Formula & Space group & Functional & Absolute value of the nuclear quadrupole coupling constant of zinc [MHz] & Zn NQR frequency ν_NQR (highest line) [MHz] \\
\hline
Ca₂NiZn & R3m & r2SCAN+rVV10 & 18.9 & 5.66 \\